{"compound": "LuBi(BO3)2", "space_group": "R-3", "method": "r2SCAN", "high-frequency dielectric constant": 3.89, "lowest optical phonon frequency ω_opt(Γ) [1/cm]": 92, "highest zone-centre phonon wavenumber with the longitudinal-optical (LO) correction [1/cm]": 1349}
{"compound": "Ta2Te", "space_group": "P4/nmm", "method": "r2SCAN+D4", "calculated E_gap [eV]": 0.0}
{"compound": "CaNiGeN", "space_group": "P4/nmm", "method": "r2SCAN", "ħω_p (r²SCAN) [eV]": 3.35, "electrical resistivity of a square nanowire 8 nm wide at room temperature (r2SCAN) [uOhm cm]": 35.5, "r2SCAN electron-phonon resistivity at 77 K in the Ziman approximation [uOhm cm]": 3.76, "relative temperature coefficient of the electron-phonon resistivity, d(ln ρ)/dT, at room temperature [% per K]": 0.39, "r2SCAN Drude scattering time τ at room temperature [fs]": 14.4, "ρ_max/ρ_min over crystal directions in r2SCAN": 2.84}
{"compound": "Ru2GaAl2", "space_group": "I4/mmm", "method": "r2SCAN", "electrical resistivity of a square nanowire 8 nm wide at room temperature (r2SCAN) [uOhm cm]": 16.0}
{"compound": "HfNb8C8", "space_group": "P-31m", "method": "PBEsol", "mass density [g/cm³]": 8.46, "total DOS at the Fermi energy [per eV per atom]": 0.25}
{"compound": "LuGaAl2", "space_group": "P4/mmm", "method": "r2SCAN", "minimum over directions of the r2SCAN phonon-limited resistivity ρ at room temperature [uOhm cm]": 8.67, "ρ_max/ρ_min over crystal directions in r2SCAN": 1.11, "r2SCAN electron-phonon resistivity at 77 K in the Ziman approximation [uOhm cm]": 1.28, "temperature coefficient of resistivity (TCR) due to electron-phonon scattering at room temperature, calculated with r2SCAN [% per K]": 0.37, "r2SCAN Drude scattering time τ at room temperature [fs]": 12.5, "ħω_p (r²SCAN) [eV]": 6.48}
{"compound": "BiGaO3", "space_group": "Pm", "method": "r2SCAN", "high-frequency dielectric constant": 5.09, "lowest optical phonon frequency ω_opt(Γ) [1/cm]": 59, "highest zone-centre phonon wavenumber with the longitudinal-optical (LO) correction [1/cm]": 696, "average frequency ω_avg of the polar lattice vibrations [1/cm]": 66}
{"compound": "CuBe3", "space_group": "P63/mmc", "method": "r2SCAN", "volume per atom [Å³/atom]": 9}
{"compound": "HgHfF6", "space_group": "R-3", "method": "r2SCAN", "magnetization M [μ_B/atom]": 0.0}
{"compound": "Cs4PtAu3", "space_group": "P2/m", "method": "r2SCAN+rVV10", "formation energy from the elements [eV/atom]": -0.3}
{"compound": "BiI2Br", "space_group": "Imm2", "method": "r2SCAN", "formation energy from the elements [eV/atom]": -0.6}
{"compound": "PbSe2", "space_group": "I4/mcm", "method": "r2SCAN+rVV10", "magnetization M [μ_B/atom]": 0.0}